Simulation summary

the reaction MoCp(CO)2(NO)(g) + 2 HCHO(g) → Mo(s) + CO2(g) + 2 C2H2(g) + HCN(g) + 3 CO(g) + 2 H2(g) / CCSD(T) with measured sublimation enthalpies / ΔH_rxn(298 K): 3.07 eV
(0001) surface of ruthenium carrying 4.0 Cl per nm² on the terrace, etch step *RuOCl2 + *Cl → RuOCl3(g) (the Ru is an adatom, and takes Cl from the terrace), 1.01 nm² cell / RPBE//r2SCAN+rVV10 (remark: not checked against measurements; the open-shell product is less sure; the saddle may be that of another motion) / highest overall barrier between any state and a later state, with the desorption step counted: 3.35 eV
single N-for-O substitution in an amorphous oxide with cation composition In:Ga:Zn = 4:2:3, at an O site originally bonded to In at 2.07 Å, In at 2.10 Å, In at 2.17 Å / HISS (remark: a learned potential made the glass; not checked against measurements, and a related check on crystals missed; one site in one model) / E_c − ε(+/-): 0.77 eV / ε(+/-) − E_v: 2.38 eV
amorphous gallium-zinc oxide (1:5 Ga:Zn), O atom (neighbours Ga at 1.79 Å (which has 4 O), Zn at 1.92 Å (3 O), Zn at 1.93 Å (4 O); 2.71 Å from the defect) at an O vacancy (charge 0; the missing O was bonded to 1 Ga and 2 Zn; nearest metals Ga at 1.6 Å, Zn at 1.6 Å, Zn at 1.7 Å, Zn at 3.2 Å and Ga at 3.3 Å) / DFT (r2SCAN) (remark: not checked against measurements; a learned potential made the glass; with the core hole its sign may differ) / O 1s BE shift (initial state only) vs. mean O BE of the defect-free film: 0.06 eV / O 1s binding energy shift without final-state effects, relative to the same atom in the absence of the defect: 0.18 eV
Rh3Se8 (R-3), r2SCAN structure / r2SCAN with spin–orbit coupling / (ρ₀λ)_a, constant mean free path: 26.7 ×10⁻¹⁶ Ω m² / ρ₀λ product along c (constant mean free path approximation): 142 ×10⁻¹⁶ Ω m² / resistivity-mean free path product ρλ in the constant-λ approximation (from the orientationally averaged conductivity): 36.6 ×10⁻¹⁶ Ω m²
clean (100) surface of TiN, reaction [C2H6N]* + Ru(dmbd)(CO)3 → [C2H6N]Ru(dmbd)(CO)2* + CO (Ru(dmbd)(CO)3 = tricarbonyl(2,3-dimethylbutadiene)ruthenium) at a full inhibitor layer of bis(dimethylamino)dimethylsilane (bound by SiMe2(NMe2)2 → SiC4H12N* + C2H6N*; 1.1 per nm²), less one molecule per cell,, 1.78 nm² cell / rev-vdW-DF2//r2SCAN+rVV10 (remark: not checked against measurements) / energy change of reaction from isolated reactants to adsorbed products: 0.87 eV / reaction energy from the separated reactants to the separated products: 1.06 eV
reaction TaCl₂Br₃⁺(g, rearranged) → TaCl₂Br₂(g) + Br⁺(g) / ωB97M-V//ωB97X-D3(BJ) (remark: not checked against measurements) / E_diss at 0 K: 4.98 eV
gaseous N,N'-diisopropylformamidine (HiPr-fmd), C atom (bonded to H, N and 2 C; C-N 1.45 Å, C-C 1.52 to 1.53 Å), isolated molecule / r2SCAN on r2SCAN+rVV10 geometries / ground-state partial charge on C from Bader analysis: 0.45 e / final-state Bader charge of C, including the core-hole charge: -0.69 e
gas-phase reaction B(vinyl)Cl2 → BCl2 + vinyl / r2SCAN-D4//PBE0-D3(BJ) (remark: not checked against measurements) / reaction enthalpy for bond cleavage at 298 K: 451.3 kJ/mol
one Cr atom on a free-standing octahedral (1T) TiS₂ monolayer missing one S atom from its upper face / RPBE on r2SCAN+rVV10 geometries (remark: the same calculation in r2SCAN+rVV10 missed its lab check; a site away from the opening is lower) / binding energy at the most stable site, relative to the free atom (positive = bound): 2.56 eV / ΔE_min (ref. adatom on pristine sheet): 0.33 eV
substrate-free Hf₀.₅Zr₀.₅O₂ film 8 cation layers thick, cut parallel to the (1̄01) plane of the monoclinic P21/c crystal, Hf and Zr in alternate planes, with 1 × (O replaced by 2 F) on each face per 35 Å² cell / PBEsol on r2SCAN+rVV10 geometries (remark: not checked against measurements) / surface energy per unit area (mean of both faces, relative to the crystal and free HF and H2O at 0 K): 0.25 J/m² / energy with respect to the bulk monoclinic (P21/c) phase and isolated HF and H₂O molecules at 0 K: 68.6 meV per cation / oxygen-to-fluorine substitution energy of the bare film per O replaced by 2 F (reactant HF, byproduct H₂O, negative if favorable): -2.519 eV / magnitude of the vacuum potential step across the slab: 0.00 eV
gas-phase reaction ZrCp2Cl2 + NH3 → ZrCpCl2(NH2) + CpH / ωB97M(2)//PBE0-D3(BJ) (remark: not checked against measurements) / reaction enthalpy ΔH_r at T = 298 K: 94.4 kJ/mol
monoclinic ZrO2 (P21/c), Si on Zr's site, net spin 0 μB at charge 0 and 1 μB at charge -1, in a metastable form at charge 0 / DD-r2SCAN (remark: such values missed their lab check) / vertical defect-to-conduction-band transition energy, initial charge -1: 3.24 eV
free-standing GaSe monolayer with an F adatom / r2SCAN+rVV10 (remark: the same atoms are lower as another defect; not checked against measurements) / binding energy of the free neutral atom to the sheet (positive if bound): 2.37 eV
second intermediate in the aqueous cleavage of the Si-Si bond of SiH(SiH3)2-SiH3 (a cluster model of silicon) by water (helped by NH3), 3 further explicit waters, etchant at 1 mol/L, associative path; at this point: with the bond broken and a new group on the center / B3LYP-D4/C-PCM / Si–Si distance to the leaving group: 3.995 Å / interatomic distance between Si and O in the new bond: 1.674 Å / ∠(new ligand–central atom–leaving group): 53 °
dissociative ionization of gas-phase CF₃OCH₃ by electron impact to give CH₃OCF₂⁺ + F + 2e⁻, parent molecule: methyl trifluoromethyl ether / PBE0-D3(BJ)//ωB97X-D3(BJ) / thermodynamic energy threshold E_thr at 0 K: 12.56 eV
amorphous Al2O3 with 7.2 OH per nm², reaction [C6H4N3]* + Mo(CO)6 → [C6H4N3]Mo(CO)5* + CO at a full inhibitor layer of benzotriazole (bound by benzotriazole + OH* → C6H4N3* + H2O; 3.6 per nm²), 1.11 nm² cell, gas at 10 Pa / transition-state theory on ωB97M-V//r2SCAN+rVV10 (remark: not checked against measurements; one patch of a glass that a learned potential made; the slab has a lower form; with estimated vibrations) / Arrhenius E_a of the reaction from the adsorbed state at 250 °C: 1.66 eV / log10 of the rate constant from the adsorbed state in s⁻¹ at 250 °C: -3.7 / log k_b (base 10, backward reaction, s⁻¹) at 250 °C: 3.1 / log10 of the reaction probability at 250 °C: -14.8
TiN(001)/a-HfO₂/TiN(001) MIM structure with 5.2 added oxygen atoms per nm², O atom (bonded to 1 Ti at 1.74 Å and 1 Hf at 2.12 Å with an angle of 151°; 1.7 Å from the defect's centre; 1.9 Å into the amorphous HfO2 from the electrode's outer plane) at a Ti vacancy (in the electrode's outer plane) in a stack / r2SCAN ΔSCF (remark: atoms' shifts narrowly missed their lab check; one small model of the interface; the stack has a lower, rebuilt form; atoms move off their sites; the oxide's binding energies are probably too high) / O 1s binding energy relative to the Fermi level, calibrated to one measured line: 529.34 eV
gas-phase dissociation nHexNH2⁺ → CH3CH2CH2CH2CH2⁺ (rearranged) + CH2NH2, parent molecule: hexylamine / ωB97M-V//ωB97X-D3(BJ) (remark: not checked against measurements) / E_diss at 0 K: 1.75 eV
magnesium-doped Hf₀.₅Zr₀.₅O₂ in the polar Pca2_1 phase, Mg on 3.12% of cation sites with compensating V_O on 1.56% of O sites, (001) film at -1% biaxial strain, one quasi-random Zr16Hf15MgO63 cell, uniform polarization reversal with the polar and spacer layers swapping roles / DFT-LDA (remark: not checked against measurements) / ferroelectric switching energy barrier: 53.7 meV per formula unit / energy of the polarization-reversed state with respect to the starting state, for a fixed dopant arrangement: 23.3 meV per formula unit / half the switched polarization along c: 55.1 μC cm⁻²
clean amorphous InGaZnO₄ surface, Cl atom (in ClMoO2; bonded to Mo) of reacted MoO2Cl2 (split into ClMoO2 (on Ga and O) and Cl (on Zn)), coverage 0.86 per nm² / PBEsol ΔSCF on r2SCAN+rVV10 geometries (remark: not checked against measurements; one small patch, and a learned potential made the glass; other products may be lower) / Cl 2p3/2 CLS vs. Mo-bonded Cl in gas-phase MoO₂Cl₂: -0.66 eV
wurtzite GaN(0001) capacitor with short-circuited W(110) electrodes, 8 cation planes thick, bcc W strained to fit the film, single domain / r2SCAN+rVV10 (remark: the same calculation in HSE06 missed its lab check; an interface reacted; a band edge is near the Fermi level in r2SCAN+rVV10, so carriers may spill into the film; in GaN, electron barriers came out too high and hole barriers too low) / electron barrier Φ_e at the interface with negative bound polarization charge: 0.28 eV / electron SBH at the interface on the head side of the polarization vector: 1.35 eV / p-type Schottky barrier with polarisation pointing away from the interface: 2.02 eV / Schottky barrier for holes Φ_Bp (P toward the contact): 0.95 eV
aqueous [Ba(H2PO4)(H2O)8]⁺, tricapped trigonal prismatic, singlet, ligand bound by 1 phosphoryl O, protonated at phosphoryl O ×2; ligand, in any protonation state: phosphate / B3LYP-D4/C-PCM with no outer waters / r(O–H) for the most positive H: 0.973 Å / zero-point energy (ZPE): 594.2 kJ/mol / Ba coordination number: 9
HfF₄ (100) with one HfF₄ unit added, ligand transfer F* + Hhfac → hfac* + HF, which hands hfac to the added Hf atom (originally bonded to 6 F), 1.52 nm² cell / HSE06-D3(BJ)//r2SCAN+rVV10 (remark: r2SCAN+rVV10 missed its lab check on barriers; a lower path may exist; the product has a lower form) / highest overall barrier between any state and a later state, with the desorption step counted: 1.00 eV
the gas-phase reaction GeMe3(CF3) → GeMe3 + CF3 / CCSD(T)//PBE0-D3(BJ) / reaction enthalpy for bond cleavage at 298 K: 348.9 kJ/mol
the gas-phase silylation RhCl(CO)2 + SiH2Cl2 → Rh(SiHCl2)(CO)2 + HCl / ωB97M-V//ωB97X-D3(BJ) (remark: not checked against measurements; a lower saddle may exist) / H(TS) − ΣH(isolated starting reactants) at 298 K for step 2 of 2 on the singlet path: -1.1 kJ/mol
gas-phase dissociation TaCl3(NEtMe) → TaCl3 + NEtMe / PBE0-D3(BJ)//ωB97X-D3(BJ) (remark: not checked against measurements; a ground state's spin is unsure) / bond dissociation energy (BDE) at 0 K: 3.82 eV
Hf₂Pd₂In (P4/mbm), r2SCAN structure / r2SCAN + Boltzmann transport with a constant relaxation time (remark: this method missed its lab check on Hall coefficients for a constant mean free path; so anisotropic that a polycrystal's value can lie far from the mean) / ordinary Hall coefficient R_0 at 295 K in a weak field parallel to a (negative for electron-like carriers): 1.97 ×10⁻¹⁰ m³/C / initial slope dρ_H/dB of the ordinary Hall resistivity at 295 K for B ∥ c (negative if electron-like): 7.92 ×10⁻¹⁰ m³/C / orientationally averaged weak-field ordinary Hall coefficient at 295 K: 3.95 ×10⁻¹⁰ m³/C
ZnF2(110), ligand transfer F* + AlCl(CH3)2 → CH3* + AlFCl(CH3), which hands CH3 to a top Zn atom (originally bonded to 5 F), 1.65 nm² cell / r2SCAN+rVV10 / carbon-zinc distance in the transition-state geometry, for the bond that forms: 1.99 Å / aluminum-fluorine distance in the transition-state geometry, for the bond that forms: 1.86 Å / r(Al-C) at the TS, bond broken: 2.63 Å / F–Zn distance at the saddle point, shorter of two bonds broken by the reaction: 2.14 Å / F-Zn interatomic distance at the saddle point, longer of two bonds the reaction breaks: 2.18 Å / lower bound on the imaginary-mode wavenumber of the transition state: 49 cm-1
the reaction CH2CCH* → CH2C* + CH* on Al/Rh-terminated RhAl(110) / r2SCAN+rVV10//rev-vdW-DF2 (remark: not checked against measurements) / energy of reaction with all species adsorbed separately: 1.21 eV
H transfer from adsorbed EtCpH to the Ni(111) surface to form adsorbed EtCp, EtCpH: 1-ethylcyclopentadiene / r2SCAN+rVV10//rev-vdW-DF2 (remark: not checked against measurements) / energy of reaction with all species adsorbed separately: -0.65 eV
zinc blende Ga0.75Sc0.25N with B on 8.33% of the cation sites, stress-free, one quasi-random Ga32Sc12B4N48 cell / r2SCAN+rVV10 (remark: not checked against measurements) / energy relative to the wurtzite phase: 48.4 meV per formula unit